Simulation summary

At the rev-vdW-DF2 level, CH3CH2OH adsorbed on the (110) face of molybdenum with an existing adlayer of 2.3 EtCp/nm² (1.75 nm² cell) (remark: this method missed its lab check on clean surfaces) shows a surface binding energy of the adsorbate, E_b (negative if bound) of -0.48 eV.